compound; space group; system; theory; remark; lowest zone-centre optic mode frequency (negative when imaginary) [1/cm]
monoclinic lithium cobalt fluoride (LiCoF4); P2_1/c; under uniaxial strain of -2% in the [100] direction; r²SCAN; not the ground state; 76.37